{"formula": "amorphous InGaZnO4 (cooled at 270 K/ps)", "case": "Zn atom (bonded to 4 O; 3.28 Å from the defect) at interstitial H (charge -1; as H on metal; nearest metals In at 1.8 Å, In at 2.8 Å, Zn at 3.1 Å, Ga at 3.1 Å and Zn at 3.3 Å)", "xc": "HSE06 on r2SCAN geometries", "remark": "such values missed their lab check; a learned potential made the glass; usually not the lowest form at this charge", "quadrupole coupling C_Q of ⁶⁷Zn [MHz]": 22.4}